First-principles data

Compound  Space group  Theory  Remark  Result
KBa2SbO  P4/mmm  GGA-PBEsol  doubtful: the gap is so narrow that the bands may be inverted  mh* (harmonic average over directions) 0.142 m_0
InAl4As4Sb  R3m  HLE17  -  calculated Eg^dir 0.884 eV
CsAg3Br4  Pm-3m  r²SCAN  -  electron effective mass 0.26 m_0
La4Ag3Zn  No. 123  GGA-PBEsol  -  average volume per atom 26.1 Å³/atom